Calculated properties

At the r2SCAN level, K2PtF8 (C2/m) shows a splitting between the top valence band and the next same-spin band of 0.05 eV.

According to r2SCAN+U, La2FeSbO7 (Imma) has a splitting between the top valence band and the next same-spin band of 0.29 eV.

At the r2SCAN level, LaNiIO6 (P312) shows a splitting between the top valence band and the next same-spin band of 0.00 eV.

At the r2SCAN+U level, Sr3NiRu2O9 (P-3m1) shows a splitting between the top valence band and the next same-spin band of 0.00 eV.

According to r2SCAN+rVV10, Rb4Ce3PuSe8 (R-3m) has a splitting between the top valence band and the next same-spin band of 0.00 eV and a depth of the opposite-spin valence-band top below the VBM of 0.01 eV.

According to r2SCAN, LiMnRuO6 (C2) has a splitting between the top valence band and the next same-spin band of 0.37 eV.

According to r2SCAN, CuPO3F (copper monofluorophosphate) (P-1) has a splitting between the top valence band and the next same-spin band of 0.00 eV.

At the r2SCAN+U+rVV10 level, NaPbVCl6 (P312) shows a splitting between the top valence band and the next same-spin band of 0.06 eV.

According to r2SCAN, RbFeNbS3 (P2_1/m) has a splitting between the top valence band and the next same-spin band of 0.27 eV.

At the r2SCAN level, TlFe2S2 (Cmcm) shows a splitting between the top valence band and the next same-spin band of 0.58 eV.

According to r2SCAN, K2YPuO6 (Fm-3m) has a splitting between the top valence band and the next same-spin band of 0.00 eV.

At the r2SCAN+rVV10 level, Na2TlPuBr6 (R3) shows a splitting between the top valence band and the next same-spin band of 0.17 eV and a depth of the opposite-spin valence-band top below the VBM of 1.09 eV.